DFT results

* Ba3Ga2Al3 in Cmcm, No. 63: DFT-r2SCAN plasma frequency 2.40 eV, rms Fermi velocity ⟨v_F²⟩^(1/2) 3.91 ×10⁵ m/s, figure of merit ρ0λ 35.5 ×10⁻¹⁶ Ω m², minimum plasma frequency 1.60 eV, ωp,max 3.22 eV, best-axis ρλ 20.8 ×10⁻¹⁶ Ω m²